Within HSE06 on r2SCAN geometries, an O atom (bonded to 1 In and 2 Zn at 1.93 to 2.09 Å) in amorphous In-Ga-Zn oxide (In:Ga:Zn = 5:1:6) (defect-free, quenched sample 3) (remark: such values missed their lab check; a learned potential made the glass) is found to have a ¹⁷O quadrupolar coupling constant C_Q of -5.37 MHz. Within transition-state theory on ωB97M-V//r2SCAN+rVV10, methoxo(methyl)bis(methylcyclopentadienyl)hafnium adsorbed on a full inhibitor layer of butanal (bound by butanal → C4H8O*; 0.9 per nm²) on a-Si<sub>3</sub>N<sub>4</sub> slab terminated by NH<sub>2</sub> (4.3 nm⁻²) and NH (4.3 nm⁻²) (supercell area of 1.16 nm²) (remark: not checked against measurements; one patch of a glass that a learned potential made; the slab has a lower form; with estimated vibrations) is found to have an Arrhenius parameter E<sub>a</sub> of molecular desorption at 250 °C of 1.14 eV, a log10 k<sub>des</sub> (k<sub>des</sub> in s⁻¹) for desorption of the intact molecule at 150 °C of 5.2, a log10 k<sub>des</sub> (k<sub>des</sub> in s⁻¹) for desorption of the intact molecule at 250 °C of 7.8 and a log10 k<sub>des</sub> (k<sub>des</sub> in s⁻¹) for desorption of the intact molecule at 350 °C of 9.6. The 96 O atoms in amorphous InGaZnO<sub>4</sub> generated with a cooling rate of 3 K/ps (quenched structure 8, no defects) was studied in DFT (r2SCAN) (remark: such values missed their lab check; a learned potential made the glass), where its mean abs(C_Q) of O-17 over all sites equals 3.33 MHz, its magnitude of the ¹⁷O quadrupole coupling constant C_Q averaged over the 37 atoms with 3 metal nearest neighbors equals 4.53 MHz and its magnitude of the ¹⁷O quadrupole coupling constant C_Q averaged over the 58 atoms with 4 metal nearest neighbors equals 2.55 MHz. Within r2SCAN+rVV10, trichloro(cyclopentadienyl)hafnium adsorbed on a full inhibitor layer of acetylacetone (enol) (bound by Hacac → C5H7O2* + ½ H2; 2.7 per nm²), less one molecule per cell, on clean W(110) (supercell area of 1.48 nm²) (remark: not checked against measurements) is found to have a molecular E<sub>ads</sub>, negative for exothermic adsorption of -2.55 eV.